Computed values

Calculations on Ba1 Pb1 Se2 (C2/c, no. 15) with HSE06 yield a calculated smallest direct gap of 2.32 eV.
Calculations on Ge1 O6 Ti2 (P42/mnm, no. 136) with r2SCAN yield a calculated smallest direct gap of 1.77 eV.
With HSE06, we obtain for La2 O6 Sc1 Y1 (P21/c, no. 14) a calculated smallest direct gap of 5.85 eV.
Calculations on CuNiO2 (I41/amd) with r2SCAN yield a calculated smallest direct gap of 0.36 eV.
With HSE06, we obtain for LiCd2AlTe4 (Pmn21) a calculated smallest direct gap of 2.48 eV and a calculated energy gap including spin-orbit interaction of 2.20 eV.
With HSE06, we obtain for inverse spinel cadmium thioindate (Imma, no. 74) a calculated smallest direct gap of 1.24 eV and a calculated energy gap including spin-orbit interaction of 1.22 eV. In the lab, CdIn2S4 (Fd-3m) shows a smallest direct gap of 2.47 eV (300 K, photovoltaic effect). In the lab, CdIn2S4 (spinel, Fd-3m) shows a band gap of 2.3 eV.
With r2SCAN, we obtain for Lu6Hf3N10 (Cmc21) a calculated smallest direct gap of 0.95 eV.
With HSE06, we obtain for Ca4 Lu2 O7 (R-3m, no. 166) a calculated smallest direct gap of 5.75 eV.